First-principles data

GGA-PBEsol gives B2Te5 (I4/m, No. 87) a mean electron mass of 0.31 electron masses.

BLYP gives Cu3Sn (Pmmn) a density of states within about 0.2 eV of the Fermi level of 0.288 states/eV per atom.

MACE-MPA-0 (machine-learned potential) predicts that lanthanum titanium oxide (La3TiO6) (Pm, No. 6) has a shear modulus (Hill average) of 36.66 GPa, a Young's modulus (Hill average) of 98.99 GPa, a Poisson's ratio (Hill average) of 0.350, a longitudinal speed of sound in a polycrystal of 5.130 km/s, a transverse speed of sound in a polycrystal of 2.463 km/s and an elastic Debye temperature of 331.4 K.

r²SCAN gives InGaO3 (R3c) an energy of formation of -1.93 eV per atom.

PBEsol+D3(BJ) gives LaB6 (Pm-3m) (-1.5% uniaxial strain along [001]) a density of states within about 0.2 eV of the Fermi level of 0.122 states/eV per atom, an energy relative to the unstrained cell of 3.648 meV/atom and a uniaxial stress, positive in tension of -7.846 GPa.

GLLB-SC gives Pb6SSe2Te3 (C2, No. 5) (remark: doubtful) a mean electron mass of 0.18 electron masses.

GGA-PBE predicts that LaFe10Ga3 (Fmm2) has an energy of formation of -0.13 eV per atom.

LDA predicts that the Er-Zn-Pb compound ErZnPb (F-43m, No. 216) (+3% biaxial (001) strain at constant perpendicular cell length) (remark: not the ground state) has a computed band gap of 0.00 eV.

LDA gives W4S3Se4Te (P3m1, No. 156) (at p = 1 GPa) a computed smallest direct gap of 0.770 eV.

GGA-PBEsol gives yttrium scandium indium nitride (YSc2In2N5) (R-3m, No. 166) (+1% biaxial (11-20) strain at constant perpendicular cell length) (remark: doubtful) a mean electron mass of 0.56 electron masses.

GGA-PBE predicts that In2Ga2PSb3 (Amm2, No. 38) (ε_biax = +0.8% in the (001) plane) has an energy relative to the unstrained cell of 0.831 meV/atom and a mean in-plane stress, positive in tension of 0.517 GPa.

GGA-PBEsol gives SnGe2Si3N8 (Pm, No. 6) (ε_biax = +2.4% in the (001) plane) a mean in-plane stress, positive in tension of 5.901 GPa.